Within r2SCAN, a neutral ruthenium-site vacancy in CaRuGa2 (R-3m, No. 166) (32-atom simulation cell) is found to have a density of states within about 0.4 eV of the Fermi level of 0.456 states/eV per atom.
A 2D slab of TiCo2Se3 (P21/m, No. 11) (number of layers: 1) was studied in rVV10, where its cleavage energy equals 0.45 J/m².
Within HSE06, a neutral N-on-C antisite (site 2 of 2) in Nb5C4N (R-3m) (40-atom cell) is found to have a density of states within about 0.4 eV of the Fermi level of 0.318 states/eV per atom.
A neutral gallium-site vacancy in Zr4GaSb (P4/mcc, No. 124) (supercell size: 24 atoms, reference: pure elements) was studied in PET-MAD-S 1.6 (machine-learned potential), where its formation energy equals 2.90 eV.
Within PBEsol, phosphorus on the aluminum site (site 2 of 2) in SrAl4O7 (strontium dialuminate) (C2/c, No. 15) (substitution level 1/16) is found to have a substitution energy of 4.46 eV.
Neutral antisite lead on the selenium sublattice in Pb2SeTe (P4/nmm, No. 129) (supercell size: 32 atoms, reference: pure elements) was studied in SevenNet-l3i5 (machine-learned potential), where its formation energy equals 2.14 eV.
Fe5Co4Ni(1 0 1) surface (P4/m, No. 83) (10.3 Å slab) was studied in r2SCAN+rVV10, where its work function equals 4.18 eV.
Within PBEsol, Sr3CaO4 (Pm-3m) is found to have a computed widest gap near the Fermi level of 3.211 eV and a computed gap between filled and empty levels of 3.211 eV.
Within BEEF-vdW, a (10-10)-oriented film of HfAgZn (approximately 13 Å thick, indexed in the unit cell of the ordered structure) is found to have a density of states within about 0.2 eV of the Fermi level of 0.778 states/eV per atom.
Ru2CoCuAl4(1 1 0) surface (P4mm, No. 99) (4.2 Å slab) was studied in HSE06, where its computed band gap equals 0.00 eV.
InGaS2(0 1 0) surface (P21/m, No. 11) (5.5 Å slab) was studied in vdW-DF3-opt1, where its electron affinity equals 3.68 eV.
Within HSE06, Al substituting for Fe in V6FeIr (Pm-3) (1 in 4) is found to have a density of states within about 0.4 eV of the Fermi level of 0.513 states/eV per atom.